DFT results

crystal; space group; theory; remark; me* [m₀]
BrCl2Tl; Cm; r²SCAN; -; 0.55
Ag2MgSe4Zr; I-42m; LDA; -; 1.02
CsF4TlZn; I4mm; AK13; -; 0.90
H2InS2Tl; P-1; SOGGA; -; 0.27
Cu3O6Sc2Y; C2/m; r²SCAN; doubtful; 0.70
C3Si2Zr; P3m1; TASK; doubtful; 0.63
Ag2CdGeTe4; I-4; r²SCAN; -; 0.05
BeNa2Se4Si; I-4; r2SCAN+D4; -; 0.27